DFT results

Compound; Symmetry; System; Method; Remark; Result; experiment
trigonal barium nickel platinum selenide (Ba2NiPtSe6); #164; -; DFT-PBEsol; -; "density ρ 6.836 g/cm³; mean NN distance 2.620 Å; a 6.717 Å; c-axis length 6.230 Å; average of the 2 shortest interatomic distances from the Se site 2.467 Å"; -
rhombohedral In6BAs7; #160; -; DFT-r2SCAN; -; "density ρ 5.477 g/cm³; mean NN distance 2.524 Å; a 4.212 Å; c-axis length 72.47 Å; average of the 4 shortest interatomic distances from the In site 2.616 Å"; -
ScNbCoZn; P4mm; -; DFT-r2SCAN; doubtful: the cells may be in different spin or electronic states, so their differences needn't come from the stated change; "density ρ 6.901 g/cm³; mean NN distance 2.678 Å; a 3.103 Å; c-axis length 6.551 Å; average of the 13 shortest interatomic distances from the Nb site 2.841 Å"; -
cubic lutetium indium carbide (Lu3InC); #221; +0.8% (110) biaxial strain; DFT-r2SCAN; -; "density ρ 9.870 g/cm³; mean NN distance 2.586 Å; shortest Lu–neighbor distance in the first coordination shell 2.389 Å; d_max from Lu to its first coordination shell 2.402 Å; lattice strain perpendicular to the (110) planes -0.330 %"; -
orthorhombic Mn-Os-Ga compound MnOs6Ga6; #71; -; DFT-r2SCAN; -; "density ρ 13.09 g/cm³; mean NN distance 2.610 Å; a 5.308 Å; b-axis lattice constant 8.360 Å; c-axis length 9.230 Å; average of the 10 shortest interatomic distances from the Os site 2.657 Å"; -
trigonal magnesium cadmium zinc sulfide (MgCd2Zn3S6); #156; 7% unlike-species pairs, P3m1 ordering; DFT-HSE06; -; "density ρ 3.996 g/cm³; mean NN distance 2.402 Å; a 3.954 Å; c-axis length 39.15 Å"; -
TbLiS2; R-3m; -; DFT-PBEsol; -; "density ρ 4.842 g/cm³; mean NN distance 2.697 Å; a 3.879 Å; c-axis length 18.16 Å; average of the 6 shortest interatomic distances from the Li site 2.692 Å"; -
trigonal beryllium cadmium mercury selenide (BeCdHgSe3); #156; -; DFT-r2SCAN; -; "density ρ 6.169 g/cm³; mean NN distance 2.442 Å; a 4.106 Å; c-axis length 10.30 Å; Se-site bond distance averaged over the first neighbor shell 2.514 Å"; -
tetragonal Co-Ru-Au compound CoRu2Au; #123; -; DFT-PBEsol; -; "density ρ 14.15 g/cm³; mean NN distance 2.555 Å; a 2.663 Å; c-axis length 7.579 Å; average of the 12 shortest interatomic distances from the Au site 2.776 Å"; -
FePd2Co2Pt4; Cm; -; DFT-r2SCAN; -; "density ρ 15.19 g/cm³; mean NN distance 2.660 Å; a 8.561 Å; b-axis lattice constant 3.817 Å; c-axis length 8.176 Å; angle between the a and c axes of the conventional cell 107.3 °"; -
RhPdIn2; P4/mmm; P4/mmm order with 33% unlike pairs; DFT-r2SCAN; -; "density ρ 10.75 g/cm³; mean NN distance 2.796 Å"; -
rhombohedral Al-Mo compound AlMo; #166; -; DFT-r2SCAN; -; "density ρ 6.605 g/cm³; mean NN distance 2.774 Å; a 2.818 Å; c-axis length 13.48 Å; minimum distance from Mo to any other atom 2.774 Å"; -
monoclinic copper tin chloride (CuSnCl3); #6; -; DFT-PBEsol; -; "density ρ 3.610 g/cm³; mean NN distance 2.352 Å; a 5.759 Å; b-axis lattice constant 3.999 Å; c-axis length 5.908 Å; angle between the a and c axes of the conventional cell 102.6 °"; -
hexagonal In-Sn compound In3Sn; #194; -; DFT-r2SCAN; -; "density ρ 7.210 g/cm³; mean NN distance 3.314 Å; a 6.653 Å; c-axis length 5.565 Å; average of the 12 shortest interatomic distances from the In site 3.355 Å"; -
Si5C3; P-4m2; at 6 GPa; DFT-r2SCAN; -; "density ρ 3.181 g/cm³; mean NN distance 1.973 Å; shortest Si–neighbor distance in the first coordination shell 1.820 Å; d_max from Si to its first coordination shell 2.590 Å; relative volume variation -13.76 %"; -
orthorhombic Au-Pd-Ni-In compound Au2Pd3NiIn2; #38; -; DFT-r2SCAN; -; "density ρ 12.86 g/cm³; mean NN distance 2.784 Å; a 4.607 Å; b-axis lattice constant 5.675 Å; c-axis length 9.895 Å; average of the 12 shortest interatomic distances from the Pd site 2.838 Å"; -
tetragonal CdCu2GeTe4; #82; -; DFT-r2SCAN; -; "density ρ 5.938 g/cm³; mean NN distance 2.608 Å; a 6.125 Å; c-axis length 12.26 Å; average of the 4 shortest interatomic distances from the Cd site 2.809 Å"; CdCu2GeTe4 (tetragonal, I-42m): density = 6.05 g/cm³
orthorhombic Fe-Co-Ni compound FeCo3Ni; #25; -; DFT-PBEsol; not the ground state; "density ρ 9.342 g/cm³; mean NN distance 2.426 Å; a 2.431 Å; b-axis lattice constant 3.478 Å; c-axis length 12.25 Å; average of the 12 shortest interatomic distances from the Fe site 2.452 Å"; -
monoclinic VTlS2O8; #12; -; DFT-r2SCAN; -; "density ρ 4.282 g/cm³; mean NN distance 1.637 Å; a 8.255 Å; b-axis lattice constant 5.167 Å; c-axis length 8.164 Å; angle between the a and c axes of the conventional cell 94.76 °"; -
triclinic C16H12N8Te2; #2; -; r2SCAN+D3(BJ); -; "density ρ 2.232 g/cm³; mean NN distance 1.207 Å; a 5.812 Å; c-axis length 9.938 Å; average of the 2 shortest interatomic distances from the Te site 2.087 Å"; -
orthorhombic Hf2S2TeSe; #26; -; r2SCAN+D3(BJ); -; "density ρ 6.760 g/cm³; mean NN distance 2.606 Å; a 3.739 Å; b-axis lattice constant 6.443 Å; c-axis length 12.80 Å; average of the 6 shortest interatomic distances from the Hf site 2.654 Å"; -
cubic lutetium silicide (Lu3Si); #221; -; DFT-r2SCAN; -; "density ρ 10.13 g/cm³; mean NN distance 3.177 Å; a 4.492 Å; average of the 12 shortest interatomic distances from the Lu site 3.177 Å"; -
trigonal Cd3Zn3SSe5; #156; -; DFT-r2SCAN; -; "density ρ 5.278 g/cm³; mean NN distance 2.502 Å; a 4.119 Å; c-axis length 20.57 Å; average of the 4 shortest interatomic distances from the Zn site 2.470 Å"; -
orthorhombic PdNa2F3Cl; #38; -; DFT-PBEsol; -; "density ρ 3.739 g/cm³; mean NN distance 2.129 Å; a 3.238 Å; b-axis lattice constant 9.283 Å; c-axis length 7.235 Å; average of the 6 shortest interatomic distances from the Na site 2.496 Å"; -